Calculations on AgBa2KO4 (space group No. 123) with G0W0 with the Bethe-Salpeter equation (from r²SCAN) yield an energy of the lowest-lying direct excitonic state at the G₀W₀+BSE level of 2.37 eV and an Eb (lowest singlet exciton, G0W0 QP levels) of 1.29 eV.
Calculations on rocksalt zirconium monocarbide with phonons alone in PBEsol, at 300 K yield a 300 K mean free path of conduction electrons of 22.2 nm.
With r²SCAN+D4, we obtain for bismuth sulfide iodide (BiSI) (space group No. 123) an average electron effective mass of 0.09 m0.
With r²SCAN+rVV10, we obtain for pyrophyllite (AlHO6Si2) (space group No. 2) a magnetization M of 0.0 μB/atom.
Calculations on CoILi2O6 (space group No. 148) (spin-restricted) with r²SCAN+U yield an E_f of -1.2 eV atom⁻¹.
In the lab, Ru2Sc (P63/mmc) shows a superconducting temperature of 1.67 K (C14). With isotropic Eliashberg theory in PBEsol, we obtain for MgZn2-type Ru2Sc a superconducting critical temperature Tc from the isotropic Eliashberg equations of 6.8 K.
With r2SCAN, we obtain for Y3Ir (space group Pnma) an E_f of -0.6 eV atom⁻¹.
With r²SCAN+rVV10, we obtain for PdTeI (space group P42/mmc) a magnetization M of 0.0 μB/atom.
Calculations on AsBaCa (space group No. 139) with r²SCAN+rVV10 yield an E_hull (compound itself excluded from the hull) of 2 meV atom⁻¹ and a density of states at the Fermi level of 0.23 per eV per atom.
With r2SCAN, we obtain for BiLuO8P2 (space group No. 154) a density of 5.52 g cm⁻³, an E_hull (compound itself excluded from the hull) of 51 meV atom⁻¹ and an E_coh of 5.63 eV atom⁻¹.
With r2SCAN, we obtain for tetragonal SBT an average electron effective mass of 0.50 m0.
With HSE06, we obtain for LiOTl (space group No. 166) a calculated minimum vertical gap between the valence and conduction bands of 2.04 eV.